Formula, Space group, Case, Functional, Remark, Result, measured
intermetallic Ru₂Be₂Ga, No. 139, -, r2SCAN meta-GGA, the magnetic order is undecided, total magnetic moment per atom 0.00 μB/atom, -
Mg₁₅CrSi₈O₃₂, No. 12, -, r2SCAN0, -, calculated band gap Eg 4.45 eV, -
LiNbO3-type ZnSnO3, R3c, -, HSE06 hybrid DFT, -, calculated band gap Eg 3.19 eV, band gap = 3.4 eV
intermetallic PrIr₂Zn₄, No. 136, -, r2SCAN+rVV10, -, G 25 GPa; tensile modulus 71 GPa, -
palladium boride Pd₅B, No. 14, Cu at an interstitial site, r2SCAN meta-GGA, -, Eb of one added Cu atom -2.23 eV; lattice volume expansion due to a single copper interstitial 18.1 Å3; change in total magnetic moment of the cell on adding one Cu atom 0.00 Bohr magnetons, -
CO₂, No. 136, -, r2SCAN+rVV10, -, total magnetic moment per atom 0.00 μB/atom, -
Li3Mn4Fe2O12, P-1, -, r2SCAN meta-GGA, -, formation energy from the elements -2.04 eV per atom, -
rubidium bismuth zinc telluride RbBiZnTe₃, No. 63, -, r2SCAN+rVV10, -, volume per atom 34.7 Å³/atom, -
Nb5S8, P63/mmc, (10-12) surface, r2SCAN meta-GGA, -, surface energy 1.12 J m⁻², -
SrMg3Ga, P21/m, -, r2SCAN meta-GGA, -, bulk modulus 35 GPa, -
LiGeBO₄ (100), No. 82, -, r2SCAN meta-GGA, -, E_vac − E_VBM 7.70 eV, -
intermetallic LaAl₁₂ (110), No. 139, -, r2SCAN meta-GGA, -, surface energy 0.99 J m⁻², -
Cu₂HgSiTe₂S₂ (100), No. 5, -, r2SCAN meta-GGA, "on (100), next to Cu and S", "Ea(H₂(g) dissociative adsorption, r2SCAN) 1.527 eV; final-state energy for H₂ dissociation onto adjacent sites (r2SCAN) 1.47 eV", -
nickel vanadium oxide Ni₂V₄O₉, No. 9, -, HSE06 hybrid DFT, -, maximum local magnetic moment 1.67 Bohr magnetons; saturation magnetic polarisation Js 0.16 T; E(lowest non-FM order) − E(FM) -20 meV per magnetic atom, -
As₂O₃, No. 4, -, DD-r2SCANH with spin-orbit coupling, -, calculated band gap Eg 5.37 eV, As2O3 (phase not stated): band gap = 4.0 eV
VO2(M1), P21/c, -, r2SCAN+U, the magnetic order is undecided, maximum local magnetic moment 0.82 Bohr magnetons; saturation magnetic polarisation Js 0.39 T; E(lowest non-FM order) − E(FM) 0.4 meV per magnetic atom, -